Simulation summary

Formula & Symmetry & Case & Method & Remark & Result \\
\hline
InGaZnO4 & P2/m & Li on Zn's site next to N on O's site, Ga and Zn ordered in rows, charge +1, spin 1/2, on the O site with 2 Ga and 2 Zn at a mean 2.03 Å, about C1 symmetry & PBEsol on HSE06 geometries & this charge is never the stable one & net spin on all the Ga atoms 0.02 electrons; net spin on all the In atoms 0.00 electrons; net spin on all the Li atoms 0.00 electrons; net spin on all the N atoms 0.46 electrons; net spin on all the O atoms 0.47 electrons; net spin on all the Zn atoms 0.05 electrons \\
wurtzite GaN & P63mc & Ge on N's site, charge +2, spin 3/2, about C3v symmetry & HSE06 hybrid DFT & - & net spin on all the Ga atoms 0.58 electrons; net spin on all the Ge atoms 1.29 electrons; net spin on all the N atoms 1.12 electrons \\